rutile-type tungsten dioxide, ε_biax = +1% in the (100) plane / r²SCAN / calculated Eg: 0.00 eV
In4Ga2P5As (P3m1), +4.5% uniaxial strain along [1-100], other dimensions held / GW (G0W0@HSE06) / calculated Eg: 0.79 eV
C₃₂H₃₀O₈S₂ (P-1), under 2 GPa / HSE06+D3(BJ) / calculated Eg: 1.24 eV
Ga3B4N6As (R3m), on the lattice of Al3B4N6As / HSE / calculated Eg: 0.00 eV
CoPtRu₂Al₄ (P4mm) / HSE / calculated Eg: 0.00 eV
lithium tetraselenophosphate (Pmn2₁) / HSE / calculated Eg: 2.92 eV
GeSi₆C (Amm2) / LDA / calculated Eg: 0.00 eV
SrGaSiH (P3m1), ε_biax = -1.2% in the (10-10) plane / rev-vdW-DF2 / calculated Eg: 0.35 eV
CBrF3 (Cmc21) / LDA / calculated Eg: 4.94 eV
tetragonal silver indium sulfide, +2.25% (001) biaxial strain, out-of-plane dimension fixed / PBE0-1/3 / calculated Eg: 2.75 eV; vs observed: unstrained AgInS2 (chalcopyrite, I-42d): band gap 1.9 eV (direct, at unspecified low temperature, electroreflectance)
Al6Se5S (P3m1), at 1 GPa / r2SCAN+D4 / calculated Eg: 1.43 eV
Ge₂C₃ (R3m), under 2 GPa / GGA-PBEsol / calculated Eg: 0.00 eV
Mn₂Pt₁₀AsP (I4/mmm), ferromagnetic / HSE / calculated Eg: 0.00 eV
C₂₆H₁₂F₂N₂O₄ (P2₁/c) / r2SCAN+D3(BJ)-ATM / calculated Eg: 1.72 eV
Fe₃CoNi₄ (P4/mmm) / N12 / calculated Eg: 0.00 eV
Ga₅PAs₄ (Imm2) / HSE03 / calculated Eg: 1.47 eV; vs observed: GaP0.2As0.8 (alloy, F-43m): band gap 1.65 eV (300 K, direct, electroreflectance)
Lu₂Sc₆SbAs₇ (Imm2) / WC / calculated Eg: 0.00 eV
NaCd₂AlTe₄ (I-42m) / PBE0 / calculated Eg: 2.61 eV
sodium oxide (Fd-3m), +2% (111) biaxial strain, out-of-plane dimension fixed / HSE / calculated Eg: 2.26 eV
AgGaTe2 (Amm2), -1.6% uniaxial strain along [010] / r²SCAN / calculated Eg: 0.00 eV; vs observed: unstrained AgGaTe2 (chalcopyrite, I-42d): band gap 1.32 eV (298 K, direct)
Pt5Ni4Au (P4/mmm) / BEEF-vdW / calculated Eg: 0.00 eV
NiZrO₃ (R-3) / HSE / calculated Eg: 4.73 eV
In₄AlP₄Sb (Imm2), under 2 GPa / HSE / calculated Eg: 1.18 eV
CdGa₄S₇ (C2/c) / B3PW91 / calculated Eg: 2.41 eV